DFT results

compound, space group, case, method, remark, result
V2W intermetallic, -, "(10-10) film, film thickness ~11 Å, {211}-oriented with respect to the parent cubic axes", PBEsol+DMFT, -, largest paramagnetic-state d-shell local moment at long times 0.716 Bohr magnetons; largest equal-time local magnetic moment of any d shell 2.066 Bohr magnetons; effective mass enhancement 1.396
MnFeIr6, P4/mmm, -, PBEsol+DMFT, -, largest paramagnetic-state d-shell local moment at long times 1.090 Bohr magnetons; largest equal-time local magnetic moment of any d shell 2.349 Bohr magnetons; effective mass enhancement 1.664
Mo2V2Se7Te, "Cm, No. 8", "H_i⁰ center, calculated in a cell of 24 atoms", PBEsol+DMFT, -, largest paramagnetic-state d-shell local moment at long times 0.562 Bohr magnetons; largest equal-time local magnetic moment of any d shell 1.922 Bohr magnetons
MnCo2Sn, Fm-3m, "Ge substituting for Mn, 1 in 8", PBEsol+DMFT, -, largest paramagnetic-state d-shell local moment at long times 3.537 Bohr magnetons; largest equal-time local magnetic moment of any d shell 3.688 Bohr magnetons
barium ruthenium iridium germanide BaRuIrGe2, "I-4m2, No. 119", "(100) face, t_film = 4.3 Å", PBEsol+DMFT, -, largest paramagnetic-state d-shell local moment at long times 0.314 Bohr magnetons; largest equal-time local magnetic moment of any d shell 1.485 Bohr magnetons; effective mass enhancement 1.208
MnPt3O8, R-3m, -, PBEsol+DMFT, not the ground state, largest paramagnetic-state d-shell local moment at long times 3.013 Bohr magnetons; largest equal-time local magnetic moment of any d shell 3.196 Bohr magnetons
MgNi2AsO6, R3, "Pd substituting for Ni (site 2 of 2), 1 in 8", PBEsol+DMFT, -, largest paramagnetic-state d-shell local moment at long times 1.787 Bohr magnetons; largest equal-time local magnetic moment of any d shell 1.866 Bohr magnetons
Ti5Co intermetallic, "P63/mmc, No. 194", -, PBEsol+DMFT, -, largest paramagnetic-state d-shell local moment at long times 0.178 Bohr magnetons; largest equal-time local magnetic moment of any d shell 1.677 Bohr magnetons; effective mass enhancement 1.211
Ti2CoGa intermetallic, "P4/mmm, No. 123", -, PBEsol+DMFT, -, largest paramagnetic-state d-shell local moment at long times 0.284 Bohr magnetons; largest equal-time local magnetic moment of any d shell 1.649 Bohr magnetons; effective mass enhancement 1.358
kotulskite (palladium monotelluride), "P63/mmc, No. 194", "(10-10) face, t_film = 3.6 Å", PBEsol+DMFT, -, largest paramagnetic-state d-shell local moment at long times 0.029 Bohr magnetons; largest equal-time local magnetic moment of any d shell 0.698 Bohr magnetons; effective mass enhancement 1.023
barium cobalt sulfide BaCo2S3, "Cmcm, No. 63", "Cl_S center (4-fold site), 1 out of 12", PBEsol+DMFT, -, largest paramagnetic-state d-shell local moment at long times 1.533 Bohr magnetons; largest equal-time local magnetic moment of any d shell 1.854 Bohr magnetons
niobium copper oxide Nb5CuO6, "P4/mmm, No. 123", pair in the far arrangement, PBEsol+DMFT, -, largest paramagnetic-state d-shell local moment at long times 0.092 Bohr magnetons; largest equal-time local magnetic moment of any d shell 1.571 Bohr magnetons